Formula, Space group, Method, Wavelength of the dip in R(λ) [nm], Reflectance at the dip [%]
Y4PtTeSe2, P2/m, r2SCAN+rVV10, 430, 24
Y5Sn2Si2, Cmce, r²SCAN, 450, 38
CaRh2GaSn, P4/nmm, r²SCAN, 650, 54
La5Cu2Ga3Al15, I4mm, r²SCAN, 520, 57
Ba2Zn3In4Ga, P-4m2, r²SCAN, 540, 54
Ba2Rh2SnSi, P4mm, r2SCAN+rVV10, 540, 36
dysprosium diselenide, P4/nmm, r²SCAN, 480, 16
TiRhZn6, P-6m2, r²SCAN, 490, 44
UHfN2, R-3m, r²SCAN, 440, 29
Sr10Al4Si6O, Immm, r²SCAN, 420, 37
LaAg4ZnAl2, R-3m, r²SCAN, 420, 50
Hf2CoB2, Cmmm, r²SCAN, 700, 41
NbPd2Au, Pm, r²SCAN, 430, 53
Ca3Au2Al9, Immm, r²SCAN, 740, 56
Sr2Ni3CuSb4, P-4m2, r²SCAN, 550, 29
ZrTi4Rh5, P4/mmm, r²SCAN, 510, 42